Simulation summary

Calculations on the model B (001) Si/SiO2 interface with Ga moving along Si³⁺-O-Si⁴⁺ (crossing site 2, Si-O-Si angle 125°) with r2SCAN (CP2K, on a learned potential's structure, mesh: 2) yield a formation energy with the atom's chemical potential taken in crystalline Si of 3.42 eV and a reaction energy ΔE for the diffusion step of -0.157 eV.

Calculations on B_Si at the a-Ti0.50Si0.50/Si contact (plane 5, site 1, 4 Si neighbours, sample 3) with r2SCAN (VASP, relaxed) yield a segregation energy E_seg from the bulk of -0.697 eV, an electron barrier height shift of 0.937 eV and a ΔV on dopant incorporation of -11.2 Å^3.

Calculations on the molecule with the structural formula H2FSi-OSiF3 with OrbMol (a learned potential, on PBE0 structures) yield a dissociation energy of the Si–O bond of 6.224 eV and a reaction energy ΔE with a single F atom of -0.382 eV.

Calculations on a substitutional Ga dopant on the Si site with 6 Ti and 2 Si neighbours (site 8) in an amorphous Ti0.50(Si,Ge)0.50 contact layer on Si0.5Ge0.5 (sample 4) with r2SCAN (VASP, relaxed) yield a segregation energy E_seg from the bulk of -0.246 eV, an electron barrier height shift of 0.0115 eV and a ΔV on dopant incorporation of 1.11 Å^3.

With PET-MAD (a learned potential), we obtain for the hop of sulfur along Si(III)-O-Si(IV) at the interface between silicon (110) and SiO2 (structural model C, across site 12 with a bond angle of 136° at O) a reaction energy ΔE for the diffusion step of -0.162 eV and an Em of 0.799 eV.

Calculations on S for Si in the film (site 10, with 5 Ti and 3 Si as neighbours) at a contact of amorphous Ti0.50Si0.50 on Si, wide sample 6 with r²SCAN yield a ΔV on dopant incorporation of 4.57 Å^3, a residual energy E_res after removing the dopant of 0.00076 eV and a magnitude of the residual volume change after removing the dopant of 0.10 Å^3.

With ωB97M-V (PySCF), we obtain for the insertion of AlCl into the H3Si–OH bond a binding energy (BE) of the intermediate complex of 29.88 kJ/mol, an insertion TS energy relative to isolated reactants of 47.19 kJ/mol and a reaction energy ΔE of -105.71 kJ/mol.

Calculations on Al substituting for Ge in plane 1 at the interface of amorphous Ti0.33(Si,Ge)0.67 on Si0.5Ge0.5 (site 3, with 2 Ti, 1 Ge and 2 Si neighbors, sample 3) with a tunnelling model on r2SCAN (VASP, relaxed) yield a log base 10 of the area-specific contact resistance in Ω cm² of -9.13.

Calculations on a Σ3(111) grain boundary in Mo with O in hole 1 and S in hole 3 and its roomy atom taken out and S for its tight atom with r2SCAN (our DFT code, on a learned potential's structure, grain ang: 15, mesh ang: 32, relaxed ang: 10) yield a mean segregation energy ΔE_seg per point defect of -1.96 eV and an interfacial energy of the grain boundary of -2.33 J/m^2.

Calculations on As for Ge in the film (site 17, with 5 Ti, 1 Ge and 3 Si as neighbours) at a contact of amorphous Ti0.50(Si,Ge)0.50 on Si0.5Ge0.5, wide sample 3 with HSE06 with spin–orbit coupling yield a segregation energy E_seg from the bulk of -1.34 eV and an electron barrier height shift of -0.0126 eV.

With r2SCAN (our DFT code, on a learned potential's structure, coarse mesh), we obtain for the S-doped Ru (11-24) GB (interstitial positions 1 and 2 plus the small-volume substitutional position) a mean segregation energy ΔE_seg per point defect of -1.97 eV and an interfacial energy of the grain boundary of -0.908 J/m^2.

With r2SCAN (VASP, relaxed, spin orbit: False), we obtain for In_Si at the a-Ti0.33Si0.67/Si contact (plane 2, site 1, 4 Si neighbours, sample 4) a segregation energy E_seg from the bulk of -0.373 eV, an electron barrier height shift of 0.199 eV and a ΔV on dopant incorporation of 5.07 Å^3.